First-principles data

SrV2O6 (space group C2/m)
functional: r²SCAN+rVV10
E_form: -2.80 eV/atom

MnZrP (space group P-62m)
functional: r2SCAN
V/N: 15.3 Å³/atom

RbSiBO4 (space group F-43m)
functional: PBE
theoretical bandgap energy: 5.19 eV

Cr2SiO6 (space group P42/mnm)
functional: PBE
bulk modulus K: 248 GPa